Computed values

DFT (PBEsol) run on perovskite BaTiO3 with 1 N for O and 1 F for O in 8 formula units, lowest arrangement found, stress-free, space group Cm, pseudocubic axes a ≤ b ≤ c (remark: not checked against measurements; the cell is polar, so this may be a frozen ferroelectric's response; includes local shifts around the defects) finished: point-charge polarization with formal ionic charges = 19.0 μC/cm2
ωB97M-V/SMD//B3LYP-D4 with no outer waters run on [Al(HSO4)(H2O)5]²⁺(aq), octahedral, singlet, ligand bound by 1 sulfuryl O, protonated at sulfuryl O; ligand, in any protonation state: sulfate finished: Wiberg bond order from Al to the ligand's sulfuryl O = 0.44, smallest Wiberg bond order among the Al–OH2 bonds = 0.35, maximum aluminum–water bond order (Wiberg) = 0.38
vdW-DF2 run on Al(OEt)3 adsorbed on bare Cu(111), molecular adsorption, coverage 0.67 nm⁻² finished: shortest adsorbate–surface Al–Cu distance = 2.57 Å
LAK on r2SCAN geometries run on amorphous InGaZnO4, Ga atom (bonded to 5 O; 3.89 Å from the defect) at an O vacancy holding one H (charge -1; as H on metal; the missing O was bonded to 2 In and 1 Ga; nearest metals In at 1.9 Å, In at 2.5 Å, Ga at 3.1 Å, Ga at 3.7 Å and Ga at 3.8 Å) (remark: such values missed their lab check; a learned potential made the glass; it may ionize in a larger cell; metals trap two of the electrons, and in HSE06 such forms are almost never as stable as charge +1) finished: ⁷¹Ga quadrupole coupling C_Q (eQV_zz/h) = 17.9 MHz
PBEsol with spin-orbit coupling run on α-In2Se3-type monolayer of In2Se3 in its polar form, the polar form is taken with its fourfold metal below and sixfold above, doped by two symmetric gates, carriers at 300 K, atoms held fixed (remark: not checked against measurements; rough if the carriers fill a light pocket) finished: Fermi level (VBM set to zero) when doped with 10×10¹³ holes per square centimetre = -51 meV, Fermi level (VBM set to zero) when doped with 3×10¹³ holes per square centimetre = -8 meV, Fermi level (VBM set to zero) when doped with 1×10¹³ holes per square centimetre = 24 meV, Fermi level relative to the conduction band minimum at an electron density of 1×10¹³ cm⁻² = 111 meV, Fermi level relative to the conduction band minimum at an electron density of 3×10¹³ cm⁻² = 320 meV
LC-ωPBE-D3(BJ)/SMD//B3LYP-D4 run on HF2⁻-induced Si–C bond scission in SiF3–CH3 (low-k OSG cluster model) in aqueous solution, associative pathway, 4 additional explicit waters, etchant concentration 1 mol/L (remark: this method missed its lab check) finished: free energy of activation ΔG_act (25 °C, max. rise from reactants or any prior minimum) = 116.1 kJ/mol, log10 of the per-bond transition state theory rate in s⁻¹ at 25 °C in 1 M etchant = -7.6
r2SCAN+rVV10 run on clean (010)-oriented NiSi surface (Pnma convention, b shorter than a and c), O atom (bonded to C) of intact adsorbed CO, at a coverage of 0.89/nm² (remark: the thin slab distorts; the surface is metastable, as it has a lower form) finished: bond length d(O-C) = 1.14 Å, height along the surface normal, measured from the adsorbate-free slab's topmost heavy atom = 3.0 Å
LDA on r2SCAN+rVV10 geometries run on Sn substituting for Al at the 180° domain wall on (11-20) in wurtzite AlN, armchair inversion domain boundary, charge state +1, one defect per 107 Å² of wall area (remark: not checked against measurements; uncorrected for its images' field, which can attract the wall) finished: defect–domain-wall binding energy (positive = attractive) = -0.003 eV, abs(E_domain 1 − E_domain 2) of the defect = 0.000 eV
DFT (PBEsol) run on tetragonal P42/nmc phase of ZrO2 with Y (6.25% of cation sites) and Sc (6.25% of cation sites), charge-balanced by vacancies on 3.12% of the O sublattice, zero pressure, one Zr28Y2Sc2O62 SQS (remark: the same calculation in r2SCAN+rVV10 missed its lab check) finished: direction-averaged clamped-strain static permittivity = 36.6, lowest principal static dielectric constant at constant strain = 27.9, intermediate principal static dielectric constant at constant strain = 34.7, greatest principal value of the static relative permittivity tensor at zero strain change = 47.2
DFT (r2SCAN) run on Si (Fd-3m, #227), ordered substitutional alloy with As occupying 1/32 of the Si sites, Si31As (I-43m), uncharged cell, pure shear stress on (111) along [11-2], other stresses zero finished: relative change in shear-plane spacing at 21% shear strain = 0.5 %, relative change in shear-plane spacing at 24.5% shear strain = 0.2 %, relative change in shear-plane spacing at 28% shear strain = -0.1 %, relative change in shear-plane spacing at 31.5% shear strain = -0.4 %, relative change in shear-plane spacing at 35% shear strain = -0.8 %, relative change in shear-plane spacing at 38.5% shear strain = -1.3 %
r2SCAN (VASP) run on InSb (F-43m), Mg on In's site at the intrinsic stacking fault on (111), charge -1 (remark: not checked against measurements; uncertain by about 0.005 eV from the potential step across the fault) finished: dopant segregation energy at the site closest to the fault plane, taken from the side of the polar fault with the lower dopant energy, negative values meaning segregation is favored = 0.000 eV, dopant segregation energy at the most favorable site near the fault, taken from the side of the polar fault with the lower dopant energy, negative values meaning segregation is favored = -0.009 eV
HSE06 on r2SCAN+rVV10 geometries run on charge-compensated Ga-doped tetragonal HfO2 (P42/nmc) with Ga on 18.8% of cation sites and vacancies on 4.69% of O sites, zero pressure, one Hf26Ga6O61 SQS (remark: not checked against measurements; the tetragonal cell is distorted, and is tetragonal only on average) finished: top of the occupied states relative to that of the polar Pca2_1 phase, anion-aligned = -0.08 eV, conduction band edge relative to that of the polar Pca21 phase, with levels aligned at the anions = 0.22 eV
rev-vdW-DF2 run on dissociation of adsorbed BBB into adsorbed B2 and B on Rh(211) (remark: this method missed its lab check; the surface itself rearranges; the saddle has no imaginary mode on a rigid slab) finished: ETS − EIS, with the adsorbed reactant as initial state = 0.24 eV
scalar-relativistic r2SCAN run on two-atom system of uncharged C and Hg in free space, lowest-energy electronic solution found, classical scattering integral over the repulsive part of the pair potential, C impact on Hg at rest, energy as E_lab (remark: not checked against measurements) finished: Sn at 106 eV = 32.1 eV Å², Sn at 318 eV = 57.5 eV Å², Sn at 1060 eV = 96.7 eV Å², Sn at 3180 eV = 135 eV Å²
PBE0-D3(BJ)//ωB97X-D3(BJ) run on the gas-phase dissociation AcOtBu → OtBu + CH3CO, parent molecule: tert-butyl acetate (remark: not checked against measurements) finished: BDE at 0 K = 4.08 eV
ωB97M-V/SMD//B3LYP-D4 run on second transition state in the aqueous cleavage of the Si-Si bond of SiH2(OH)-Si(SiH3)(GeH3)2 (a cluster model of SiGe) by HF, 3 further explicit waters, etchant at 1 mol/L, associative path; at this point: Si-Si breaks finished: Si–Si(leaving group) Wiberg bond index = 0.10, intrinsic atomic orbital (IAO) charge on the Si center = 1.42 e, net atomic charge of the leaving Si from IAO population analysis = -0.44 e
DFT (PBEsol) run on fcc Rh(111) / 1 atomic plane of bcc W(110) / fcc Rh(111) junction, stack listed bottom to top, 6:5:6 surface unit cells, maximum strain 2.6%, twist between close-packed rows of successive crystals 19° then 19°, leads twinned (remark: the same calculation in r2SCAN missed its lab check; an idealized interface; a layer is distorted or partly rebuilt) finished: adhesion energy of the W/upper Rh interface = 6.31 J/m2
r2SCAN ΔSCF run on alpha-Ge, substitutional Cu dopant, at the measured lattice, charge -3, atom: Cu with 4 Ge at 2.28 Å, part of the defect (remark: such values missed their lab check, which had only other elements; one k-point can split like atoms by about 0.3 eV) finished: Cu 2p BE shift referenced to the Cu_i defect with charge +1 = -1.53 eV, initial-state contribution to the Cu 2p core-level shift relative to interstitial Cu in charge state +1 = -0.72 eV, Cu 2p XPS shift due to final-state effects (referenced to interstitial copper in the +1 charge state) = -0.81 eV
PBE0-D3(BJ) run on gaseous AlMe3(thf), thf: tetrahydrofuran finished: dipole moment μ = 5.49 D, energy of the highest occupied molecular orbital = -6.66 eV, calculated ΔE_HOMO-LUMO = 6.20 eV, zero-point vibrational energy (ZPVE) = 592.8 kJ/mol, standard-state entropy at 298 K = 484 J/(mol K), harmonic wavenumber of the most intense infrared absorption = 731 cm^-1
harmonic transition-state theory on RPBE//rev-vdW-DF2 run on step in which adsorbed CH2CO and adsorbed O react to give adsorbed CHCO and adsorbed OH on W(110) finished: log10 of the forward rate constant in s⁻¹ at 200 °C, per site at unit coverages = -1.2, log10 of the forward rate constant in s⁻¹ at 300 °C, per site at unit coverages = 1.4, log10 of the forward rate constant in s⁻¹ at 400 °C, per site at unit coverages = 3.2, log10 of the backward rate constant in site⁻¹ s⁻¹ at 300 °C and unit coverages = 5.6
r2SCAN with semicore states run on amorphous In-Ga-Zn oxide (In:Ga:Zn = 2:2:1), Zn atom (bonded to 4 O at 1.89 to 2.16 Å), defect-free, quenched sample 6 (remark: such values missed their lab check; a learned potential made the glass) finished: C_Q(⁶⁷Zn) = 29.9 MHz
PBEsol ΔSCF on r2SCAN+rVV10 geometries run on low-cristobalite SiO2 (101) facet terminated by single silanols at 4.9/nm², C atom (in C6H16HfN2; bonded to 3 H and N; one of 2 alike) of the adsorbed product of the step O-Hf(NEtMe)3* + H → O-Hf(NEtMe)2* + HNEtMe (earlier: Hf(NEtMe)4 binds at O-H and loses NEtMe as HNEtMe), at a coverage of 0.61/nm² (remark: not checked against measurements; the product may have lower forms) finished: C 1s core-electron binding energy (CEBE) relative to that of C with 3 H and one N as bonded neighbors in the free TEMAH molecule = 0.18 eV
hybrid DFT (HSE06) run on m-HfO2, H in an interstitial position neighboring interstitial O, charge 0, spin 1/2, about C1 symmetry, nucleus: O with 1 H at 0.97 Å and 3 Hf at 2.26 to 2.38 Å, part of the defect, 2.02 Å from the atom with the most spin (remark: this charge is never the stable one) finished: ¹⁷O principal hyperfine coupling constant (smallest in magnitude) = -32.8 MHz, oxygen-17 hyperfine interaction tensor eigenvalue with the middle absolute value = -34.1 MHz, ¹⁷O A-tensor eigenvalue of largest magnitude = -166 MHz, core spin-polarisation contribution to A_iso(¹⁷O) = 36.9 MHz
a collision-limit estimate on ωB97M(2)//PBE0-D3(BJ) run on the gas-phase reaction BH2F → BHF + H (remark: not checked against measurements) finished: log10 of an upper bound on the high-pressure rate constant in s⁻¹ at 200 °C = -31.5, log10 of an upper bound on the high-pressure rate constant in s⁻¹ at 300 °C = -23.0, log10 of an upper bound on the high-pressure rate constant in s⁻¹ at 400 °C = -17.0